DFT results

m-HfO₂, Hᵢ-Hᵢ, spin magnetic moments of 1 and 0 μB in charge states +1 and 0, respectively, metastable in charge state 0 by HSE06 (remark: one charge is never the lowest (negative U); a lower electronic state was found; the host also self-traps holes; such energies were too low in their lab check) → vertical emission energy if radiative (hole capture at charge 0) 4.70 eV